Task: estimate the mBJ result for Sn2GeSiO8 (space group Cmm2).
Answer: hole mass (harmonic mean over directions) 1.960 m_e

Task: estimate the PBEsol result for TiPtSi (space group F-43m, cubic).
Answer: density 9.041 g/cm³, mean distance to the nearest neighbour 2.529 Å, lattice constant a 5.840 Å and mean distance from the Ti site to its 4 nearest neighbours 2.529 Å

Q: What does rev-vdW-DF2 give for MgZnO2 (space group R-3m, rhombohedral)?
A: The volume is 10 Å³/atom.

Task: estimate the PBE result for Pb2TiMoO6 (space group Fm-3m, cubic) (on the lattice of Ba2TiMoO6).
Answer: mean distance to the nearest neighbour 2.188 Å and mean distance from the Pb site to its 12 nearest neighbours 2.863 Å

Q: What does PBE+D3(BJ) give for WSeTe (space group Pm)?
A: The formation energy is -0.2 eV/atom.

Task: estimate the PBEsol result for ZrTa2C3 (space group C2/m, monoclinic).
Answer: volume 11 Å³/atom

Task: estimate the PET-OMat-S (machine-learned potential) result for Pd3Ni3GeSi2 (space group Pm) (-3% uniaxial strain along [100]).
Answer: energy relative to the unstrained cell 4.505 meV/atom and uniaxial stress, positive in tension -3.576 GPa

Q: What does PBE give for KBiHf2O6 (space group Amm2) (started as Amm2)?
A: The lattice constant a is 8.337 Å, the lattice constant b is 5.833 Å, the lattice constant c is 5.996 Å, the density is 7.985 g/cm³, the mean distance to the nearest neighbour is 2.155 Å and the shortest distance from Bi to another atom is 2.170 Å.

Task: estimate the r²SCAN result for Cd3Se2Te (space group P3m1, trigonal) (P3m1 order with 17% unlike pairs).
Answer: energy relative to the P3m1 order with 33% unlike pairs -1.065 meV/atom

Q: What does PBE give for HfZr2In (space group Fm-3m) (remark: without LO-TO splitting)?
A: The highest zone-center phonon frequency is 166 cm-1.

Q: What does PBE+D3(BJ) give for FePSe3 (space group R-3) (at 1.5 GPa) (remark: doubtful)?
A: The lattice constant a is 6.175 Å, the lattice constant c is 16.27 Å, the density is 6.001 g/cm³, the mean distance to the nearest neighbour is 2.312 Å, the shortest distance from Fe to its first shell of neighbours is 2.366 Å and the longest distance from Fe to its first shell of neighbours is 2.384 Å.

Task: estimate the GLLB-SC result for a nanosheet of SnS (on the lattice of SnSe) (remark: doubtful).
Answer: hole mass (harmonic mean over directions) 0.261 m_e